Computed values

HfSnS4 [C2/m], sheet, 1 layer by PBE+D3(BJ) -> cleavage energy 0.34 J m⁻²